Formula, Symmetry, Theory, Theoretical band gap [eV]
InAl3N4, P3m1, HSE03, 2.4